Simulation summary

formula; symmetry; theory; result
La3Ir3O11; Pn-3; DFT (r2SCAN); "unscreened plasma energy of free electrons 0.61 eV; lowest plasmon 12.06 eV; sunlight absorbed by an opaque piece 78 %; daylight through a 10 nm film 84 %; mean interband ε2 from 800 to 2500 nm 8.0"
Ba4Bi2N; I4/mmm; r2SCAN+rVV10; "unscreened plasma energy of free electrons 2.31 eV; least unscreened plasma energy over polarisations 0.73 eV; lowest plasmon 1.11 eV; width of clear window above plasmon 0.50 eV; sunlight absorbed by an opaque piece 68 %; daylight through a 10 nm film 46 %"